hydrogen-covered Si(001) (2×1 reconstruction, lateral strain −1.5%), neutral Sb atom on Si's site, computational cell spanning 2.29 nm^2 by r2SCAN+rVV10 -> Hirshfeld charge of the Sb atom (in the second atomic layer) 0.12 e, Hirshfeld charge of the Sb atom (in the top atomic layer, without that site's H) 0.06 e